DFT results

CoPt2O6 (P-31m) by DFT-r2SCAN -> Curie temp. 226 K, mean-field ordering temperature 288 K, paramagnetic Curie temperature θp 288 K, energy span of the magnon dispersion 43 meV, spin-wave stiffness coefficient 152 meV Å², exchange stiffness 3.2 pJ/m